Calculated properties

Within PBE0, TlEr₂TaW₂O₁₂ in C2/c, #15 (remark: 4f levels left out) is found to have a calculated smallest direct gap of 6.29 eV.

The (001) surface of CsTlZnSiTe4 in C2/c was studied in r²SCAN, where its ionization energy equals 4.43 eV.